formula, space group, case, functional, energy relative to the C2 structure [meV/atom]
2H-SiC, P63mc, started as wurtzite, PBEsol, -662.7
high quartz (silicon dioxide), -, -, PBEsol, -24.88